Calculated properties

When a lone rhodium adatom at an A step on Rh(111) whose edge has tin in every second site is calculated with PBEsol (remark: the added element's arrangement is assumed), the distance to the closest Rh atom at the foot of the step is 2.52 Å, the Bader net atomic charge at the bottom of the step is -0.10 e and the unsigned Hirshfeld atomic spin moment at the foot of the step is 0.00 μB.